DFT results

clean GaAs(110) surface, surface As atom (bonded to 3 Ga, and to Zr of the adsorbate; 0.2 Å below the adsorbate-free surface's top heavy atom; one of 2 alike) beside intact adsorbed ZrCl4, coverage 0.74 per nm²; r²SCAN ΔSCF on r²SCAN+rVV10 geometries (remark: its lab check passed, but had no case like this); As 3d5/2 core-level shift with respect to the substrate line: -0.11 eV; As 3d5/2 core-level shift excluding final-state screening, relative to the same line of the substrate: -0.24 eV; final-state contribution to the As 3d5/2 core-level shift relative to the substrate peak: 0.13 eV
hydroxylated monoclinic ZrO2(-111), with 4.5 bridging OH per nm², As atom (bonded to 3 H, and to Zr of the surface) of intact adsorbed AsH3, coverage 0.75 per nm²; HSE06 ΔSCF on r²SCAN+rVV10 geometries (remark: not checked against measurements); As 3d5/2 XPS peak shift in binding energy, referenced to As with 3 bonded H neighbours in AsH3 vapour: -0.90 eV